At the AMSET (on r2SCAN's bands) level, antimony trisulfide (Pnma) (light: 638, lifetime: 1, gap: HSE06, bands: semilocal) shows an electron mobility in the cell of 24.1 cm²/(V s) and a hole mobility in the cell of 29.9 cm²/(V s).
According to AMSET (on r2SCAN's bands), BiSbS3 (Pnma) has an electron mobility in the cell of 47.5 cm²/(V s) and a hole mobility in the cell of 6.6 cm²/(V s).
At the AMSET (on r2SCAN's bands) level, indium gallium nitride (InGa₃N₄) (Cm) (light: 520, lifetime: 1, gap: HSE06, bands: semilocal, shift: -0.2) (remark: with an input set by hand) shows an electron mobility in the cell of 1913.4 cm²/(V s) and a hole mobility in the cell of 84.2 cm²/(V s).
At the AMSET (on r2SCAN's bands) level, chalcopyrite lithium indium telluride (light: lamp, lifetime: 1, gap: HSE06, bands: semilocal) shows an electron mobility in the cell of 124.6 cm²/(V s) and a hole mobility in the cell of 29.7 cm²/(V s).
According to AMSET (on r2SCAN's bands), barium hafnium nitride (BaHfN₂) (P4/nmm) (light: 520, lifetime: 1, gap: HSE06, bands: semilocal) has an electron mobility in the cell of 62.6 cm²/(V s) and a hole mobility in the cell of 25.8 cm²/(V s).
At the AMSET (on r2SCAN's bands) level, silver zinc indium selenide (AgZn₂InSe₄) (I4̄) (light: sun, lifetime: 1, gap: HSE06, bands: semilocal, shift: -0.25) (remark: with an input set by hand) shows an electron mobility in the cell of 694.2 cm²/(V s) and a hole mobility in the cell of 41.6 cm²/(V s).
At the AMSET (on r2SCAN's bands) level, tellurium disulfide (Ama2) (light: 520, lifetime: 1, gap: HSE06, bands: semilocal, shift: -0.32) (remark: with an input set by hand) shows an electron mobility in the cell of 16.7 cm²/(V s) and a hole mobility in the cell of 2.5 cm²/(V s).
At the AMSET (on r2SCAN's bands) level, magnesium zinc telluride (MgZn₄Te₅) (R3m) (light: 520, lifetime: 1, gap: G0W0, bands: semilocal) shows an electron mobility in the cell of 570.9 cm²/(V s) and a hole mobility in the cell of 68.8 cm²/(V s).
At the AMSET (on r2SCAN's bands) level, Ge1 Pb1 S8 Sn6 (R3) (light: lamp, lifetime: 1, gap: HSE06, bands: semilocal) shows an electron mobility in the cell of 40.2 cm²/(V s) and a hole mobility in the cell of 53.5 cm²/(V s).
According to AMSET (on r2SCAN's bands), chalcopyrite cadmium silicon arsenide (light: lamp, lifetime: 1, gap: HSE06, bands: semilocal) has an electron mobility in the cell of 2408.6 cm²/(V s) and a hole mobility in the cell of 357.7 cm²/(V s).
According to AMSET (on r2SCAN's bands), lithium indium diselenide (R3̄m) has an electron mobility in the cell of 48.5 cm²/(V s) and a hole mobility in the cell of 13.4 cm²/(V s).
At the AMSET (on r2SCAN's bands) level, tin monoxide (Pmn2₁) shows an electron mobility in the cell of 126.4 cm²/(V s) and a hole mobility in the cell of 29.5 cm²/(V s).
At the AMSET (on r2SCAN's bands) level, gallium aluminum arsenide (Ga₂AlAs₃) (Imm2) (light: lamp, lifetime: 1, gap: HSE06, bands: semilocal) shows an electron mobility in the cell of 3526.1 cm²/(V s) and a hole mobility in the cell of 260.8 cm²/(V s).
At the AMSET (on r2SCAN's bands) level, chalcopyrite CuAlSe2 (I-42d) (light: 450, lifetime: 1, gap: HSE06, bands: semilocal) shows an electron mobility in the cell of 850.7 cm²/(V s) and a hole mobility in the cell of 65.8 cm²/(V s).
According to AMSET (on r2SCAN's bands), CdGaAlSnP4 (I-4) (light: lamp, lifetime: 1, gap: HSE06, bands: semilocal) has an electron mobility in the cell of 721.1 cm²/(V s) and a hole mobility in the cell of 170.0 cm²/(V s).
At the AMSET (on r2SCAN's bands) level, Al1 As4 Ga1 Mg1 Sn1 (Pc) shows an electron mobility in the cell of 1059.9 cm²/(V s) and a hole mobility in the cell of 130.3 cm²/(V s).